MACE-MPA-0 (machine-learned potential) predicts that cubic Cu3MgO4 (Pm-3m) (remark: doubtful: the cell and its end members may not have kept one structure) has a mixing energy relative to MgO and CuO in the Fm-3m structure of -20.29 meV atom⁻¹.